First-principles data

- N dangling bond (backed by two Si) near the interface of SiO2 on Si3N4 (model 2), 1.2 Å into the a-Si3N4 from interface 2: HSE06 hybrid DFT (remark: one site in one model; this method missed its lab check) disproportionation energy U_eff for 2 D^q → D^(q+1) + D^(q−1), q = 0 1.45 eV
- V_O defect in the interface region of a-Al2O3 on a-In3GaZn2O8, 5.2 Å deep in the a-Al2O3 layer measured from interface 1, bonded to 4 Al: r2SCAN meta-GGA (remark: one site in one model; a nearby site is lower; a lower state of another sort isn't counted; a lower structure may be missing; the same calculation in HSE06 missed its lab check) disproportionation energy U_eff for 2 D^q → D^(q+1) + D^(q−1), q = +1 -0.58 eV
- interstitial O in amorphous In-Ga-O with an In/Ga atomic ratio of 1/2, site that forms a peroxide in charge state 0, with one O bonded to Ga at 1.97 and 1.99 Å and the other to Ga at 2.13 Å and In at 2.23 Å: r2SCAN meta-GGA (remark: a learned potential made the glass; not checked against measurements, and a related check on crystals missed; a single hole may be bound too weakly; one site in one model) correlation energy U -0.54 eV
- V_O defect in the interface region of a-SiO2 on a-InGaZnO4, interface 2, depth 0.7 Å into a-InGaZnO4, CN(In) = 1, CN(Si) = 1, CN(Zn) = 1: TASK (remark: one site in one model; a lower structure may be missing; the same calculation in HSE06 missed its lab check) disproportionation energy U_eff for 2 D^q → D^(q+1) + D^(q−1), q = +1 -0.64 eV
- molecular O2 interstitial defect in low-density a-InGaZnO4 (5.24 g/cc), site: beside a void, form at q = 0: triplet O2, metal bonds: none on either O: HSE06 (relaxed in HSE06) (remark: a learned potential made the glass; not checked against measurements, and a related check on crystals missed; one site in one model) correlation energy U 0.15 eV
- interstitial O in amorphous Ga-Zn-O with an Ga/Zn atomic ratio of 5/1, at a site where it rests at charge 0 as a peroxide ion, with O bonded to Ga at 1.90 Å, Ga at 2.23 Å, Zn at 2.36 Å, and O bonded to Ga at 1.96 Å, Ga at 2.08 Å: r2SCAN meta-GGA (remark: a learned potential made the glass; not checked against measurements, and a related check on crystals missed; a single hole may be bound too weakly; one site in one model) correlation energy U -0.29 eV
- O-site N dopant in amorphous InGaZnO (In/Ga/Zn = 1/3/2), where the host O had bonds of 1.84 Å to Ga, 1.88 Å to Zn and 2.22 Å to In: DD-PBE0 (remark: a learned potential made the glass; not checked against measurements, and a related check on crystals missed; a single hole may be bound too weakly; one site in one model) correlation energy U 0.38 eV
- O2 molecule at an interstitial site in amorphous InGaZnO with an In:Ga:Zn ratio of 3:2:1, site: beside a void, form at q = 0: triplet O2, metal bonds: none on either O: r2SCAN meta-GGA (remark: a learned potential made the glass; not checked against measurements, and a related check on crystals missed; one site in one model; includes a lasting rearrangement of the glass) correlation energy U -0.55 eV